{"compound": "BaSrIrNiO6", "space_group": "#216", "method": "TPSS", "remark": "doubtful", "electron effective mass [mₑ]": 5.30}